Calculations on the beryllium–oxygen complex (Be_Ga–O_As) in zinc blende GaAs (charge state 0, C_3v symmetry) with PBEsol at r²SCAN's lattice yield an O–Ga separation averaged over 3 neighbours of the defect's oxygen atom (64-site supercell, single-k-point sampling) of 2.011 Å and a Be–As separation averaged over 3 neighbours of the defect's beryllium atom (64-site supercell, single-k-point sampling) of 2.208 Å.